compound & space group & case & theory & calculated smallest direct gap [eV] & measured \\
\hline
In$_3$GaAl$_2$P$_6$ & Pmm2, No. 25 & - & SOGGA11-X & 4.009 & - \\
SnPb$_3$STe$_3$ & Pmm2, No. 25 & - & HSE06 hybrid DFT & 0.462 & - \\
NaKSeS & P3m1, No. 156 & - & MS2 & 1.835 & - \\
NaCuC$_2$ & P4/mmm, No. 123 & - & rev-vdW-DF2 & 1.042 & - \\
Ca$_2$IrH$_5$ & I4mm, No. 107 & in the unit cell of Sr$_2$IrH$_5$ & HSE06 hybrid DFT & 1.581 & - \\
Na$_4$OCl$_2$ & I4/mmm, No. 139 & - & DD-RSH-CAM & 5.736 & - \\
Cs$_5$HBr$_3$F & Cm, No. 8 & - & HSE06 hybrid DFT & 4.184 & - \\
zinc-blende ZnS & F$\bar{4}$3m, No. 216 & +1.6% (110) biaxial strain & DD-RSH-CAM & 3.827 & unstrained ZnS (cubic, F-43m): band gap = 3.8 eV (single crystal) \\
Ca$_2$NI & P6$_3$/mmc, No. 194 & 1.5 GPa & DFT (PBEsol) & 2.355 & - \\
S & Cmcm, No. 63 & 8 GPa & HSE06+D3 & 1.419 & - \\
Ba$_2$CaPbSe$_4$ & P2/m, No. 10 & - & HSE06 hybrid DFT & 2.931 & - \\
zinc-blende BeSe & F$\bar{4}$3m, No. 216 & +1% (001) biaxial strain & HSE06 hybrid DFT & 5.240 & unstrained BeSe (zincblende, F-43m): smallest direct gap = 5.5 eV (direct gap at zone centre) \\